Calculated properties

[r²SCAN] cubic AsGa [No. 216], Mn_Ga at the Ga core of the Lomer edge dislocation, Burgers vector 1/2⟨110⟩, line along ⟨110⟩, glide plane (001), core structure: 5/7 ring, one defect per 16.0 Å of line (remark: not checked against measurements; the crystal between the cell's cores is strongly sheared): charge transition level ε(0/-1) in the bulk, relative to the VBM = 0.11 eV